First-principles data

ωB97X-D3(BJ) gives gaseous Zr(GeH3)(NMe2)3⁻ (doublet, anion of: tris(dimethylamido)(germyl)zirconium) a lowest Hirshfeld spin population on one dimethylamido ligand of 0.03 and a highest Hirshfeld spin population on one dimethylamido ligand of 0.07.

r2SCAN+rVV10 gives 1L-Al₂Se₃ (α-In₂Se₃ type) (relaxed starting from the polar arrangement, bottom metal 4-fold, top metal 6-fold coordinated) a lattice constant of 3.749 Å.